| crystal | system | functional | remark | isotropic part of the ²⁹Si hyperfine tensor [MHz] | ²⁹Si anisotropic HFCC A_aniso (A∥ = A_iso + 2A_aniso) [MHz] |
|---|---|---|---|---|---|
| diamond cubic Si | substitutional Au next to a H interstitial defect, charge -1, spin 1/2, about C1 symmetry, nucleus: Si with 4 Si at 2.36 to 2.37 Å, 3.81 Å from the atom with the most spin | DD-PBE0 on HSE06 geometries | the isotropic part lacks core polarization | -25.2 | -4.45 |
| 4H-SiC | substitutional Fe impurity at the Si site, 4H polytype, charge -1, spin 5/2, on the hexagonal site of Si, about C3v symmetry, nucleus: Si with 4 C at 1.84 to 1.90 Å, 3.08 Å from the atom with the most spin, mean of 6 alike | hybrid DFT (HSE06) | the isotropic part lacks core polarization | -3.78 | -0.60 |